Rh₇MgAg₂₃EuF₄₈ (#1) by DFT (r2SCAN) -> formation energy -1.64 eV per atom
GaAsO4 (I-4) by DFT (r2SCAN) -> formation energy -1.64 eV per atom; vs experiment: GaAsO4 (P3121): formation enthalpy = -240.6 kcal/mol (298 K)
Fe2Co2GaTe (P-6) by DFT (r2SCAN) -> formation energy 0.03 eV per atom
Os₂WHf₃N (#227) by DFT (r2SCAN) -> formation energy -0.94 eV per atom
Mg3Mo7O24 (P-1) by r2SCAN+U -> formation energy -2.08 eV per atom
MgS (#194) by DFT (r2SCAN) -> formation energy -1.63 eV per atom; vs experiment: MgS (Fm-3m): formation enthalpy = -84.39 kcal/mol (298 K)
BeGeN₂ (#33) by r2SCANh -> formation energy -0.78 eV per atom
CuLu₂LiSe₄ (#10) by r2SCAN+rVV10 -> formation energy -1.62 eV per atom
Co₂FeSi₃ (#19) by DFT (r2SCAN) -> formation energy -0.42 eV per atom
MoNbBi₃O₈Cl₄ (#11) by r2SCAN+rVV10 -> formation energy -1.87 eV per atom
ZnCuF₅ (#14) by r2SCAN+U -> formation energy -1.98 eV per atom
Al₂CdCsAs₃ (#40) by DFT (r2SCAN) -> formation energy -0.57 eV per atom
BeCu₈Pt₁₂ (#12) by DFT (r2SCAN) -> formation energy -0.18 eV per atom
Pb₃S₂F₂ (#199) by DFT (r2SCAN) -> formation energy -1.32 eV per atom
AlPt₂Li (#225) by r2SCAN+rVV10 -> formation energy -0.97 eV per atom
MnNiO₃ (#73) by hybrid DFT (HSE06) -> formation energy -1.52 eV per atom